Calculated properties

| crystal | symmetry | system | functional | remark | result |
|---|---|---|---|---|---|
| Ca3In2P4 | Pnnm | holes | HSE06 with spin–orbit coupling | - | (PF/τ)_max (300 K, abs(S) ≥ 100 μV/K) 2.8 ×10¹⁰ W/(m K² s); (PF/τ)_max (600 K, abs(S) ≥ 100 μV/K) 12 ×10¹⁰ W/(m K² s) |
| trigonal O2Pr2S | P-3m1 | - | r²SCAN | - | electron Fröhlich coupling constant 1.68; electron polaron binding energy 95 meV; e⁻ polaron eff. mass 0.90 m_e; Fröhlich α (holes) 2.51; binding energy E_pol of a hole polaron 143 meV; hole-polaron mass m_pol 2.7 m_e |
| PdPtAuIn | Pmmm | - | r²SCAN | - | resistivity temperature coefficient α at 300 K 0.35 % per K; electrical resistivity at 77 K 2.2 micro-ohm cm; lowest 8 nm nanowire resistivity among the three axes at 300 K 35 micro-ohm cm; 300 K current-weighted mean free path of conduction electrons 26 nm; Drude relaxation time at 300 K 31 fs; carrier thermal conductivity at 300 K according to the Wiedemann–Franz law 69 W/m-K |
| tetragonal HfO4Zr | I4_1md | - | r²SCAN | - | frequency of the strongest IR mode 448 1/cm; integrated molar absorption coefficient of the strongest IR band 2108 km/mol; total integrated IR intensity 6935 km/mol; largest ωLO among the polar modes 735 1/cm |
| tetragonal CdMg6O8Zn | P4/mmm | hole transport | HSE06 with spin–orbit coupling | - | Seebeck coefficient at 300 K and a carrier concentration of 1e+18 cm⁻³ 511 μV K⁻¹; Seebeck coefficient at 300 K and a carrier concentration of 1e+19 cm⁻³ 313 μV K⁻¹; Seebeck coefficient at 300 K and a carrier concentration of 1e+20 cm⁻³ 119 μV K⁻¹; Seebeck coefficient at 300 K and a carrier concentration of 1e+21 cm⁻³ 16 μV K⁻¹ |
| orthorhombic Cu2O | Imma | - | r2SCAN with spin–orbit coupling | The undoped crystal's own electrons and holes change the coefficient by 10 μV/K or more up to 10²⁰ per cm³ at 300 K, up to 10²¹ at 600 K and up to 10²¹ at 900 K, and the second set's often at heavier doping and lower temperature too. Those values, of which some even have their sign reversed, hang on the overlap, and on giving electrons and holes the same relaxation time. r2SCAN can close a real gap. HSE06 gives these bands a gap of 0.80 eV | intrinsic carrier concentration at 300 K 5.7e+18 cm^-3; intrinsic carrier concentration at 600 K 1.9e+19 cm^-3; intrinsic carrier concentration at 900 K 4.1e+19 cm^-3 |
| Li3CaMnN3 | R-3 | - | r²SCAN | - | volume 10.8 A^3/atom |
| orthorhombic AsLaS | Pnma | - | r²SCAN | - | ⟨ωph⟩ 160 1/cm; TD derived from the average phonon frequency 307 K; largest frequency gap in the phonon band structure 0 1/cm; phonon zero-point energy EZP 29.8 meV/atom; specific heat at constant volume at 298 K 0.288 J g⁻¹ K⁻¹ |
| rhombohedral Pd3Te2 | R32 | - | PBEsol with spin–orbit coupling | - | a-axis resistivity at 300 K 16 micro-ohm cm; ρc(300 K) 17 micro-ohm cm |
| rhombohedral AsSbSnZn | R3m | - | HSE06 with spin–orbit coupling | - | thermopower S (undoped, a direction, 300 K) 134 μV K⁻¹; thermopower S (undoped, a direction, 600 K) 3 μV K⁻¹; thermopower S (undoped, a direction, 900 K) -24 μV K⁻¹; c-axis Seebeck coefficient αc (undoped, T = 300 K) -478 μV K⁻¹; c-axis Seebeck coefficient αc (undoped, T = 600 K) -314 μV K⁻¹; c-axis Seebeck coefficient αc (undoped, T = 900 K) -252 μV K⁻¹ |
| NiPtSi2 | P21/m | - | r²SCAN | - | rms atomic displacement of nickel per Cartesian direction at 298 K 0.075 Å; rms atomic displacement of platinum per Cartesian direction at 298 K 0.063 Å; rms atomic displacement of silicon per Cartesian direction at 298 K 0.071 Å |
| cubic CsLiMoO4 | - | - | r²SCAN | - | NLO coefficient d_powder 1.15 pm/V; largest second-harmonic generation d coefficient for all-parallel polarisations 1.57 pm/V; index of refraction (n) 1.57; Miller coefficient 0.366 pm/V |